{"formula": "F8 Ni2 Pt1", "case": "(001)-cut slab, ~8 Å thick, indexed on the ordered crystal's axes, outermost F replaced by H", "xc": "HISS", "conduction band minimum below the vacuum level [eV]": 2.84}
{"formula": "orthorhombic Nb1 Pd2", "sg": "Fmmm, no. 69", "xc": "DFT-PBEsol", "remark": "doubtful: it relaxed to a cell whose proportions differ from the given one's by over 8%", "near-Fermi-level density of states (DOS, window half-width ≈ 0.4 eV) [states/eV per atom]": 0.670, "elastic stiffness coefficient c11 [GPa]": 232.4, "elastic stiffness coefficient c12 [GPa]": 246.3, "elastic stiffness coefficient c13 [GPa]": 156.9, "elastic stiffness coefficient c33 [GPa]": 374.2, "elastic stiffness coefficient c44 [GPa]": 84.27}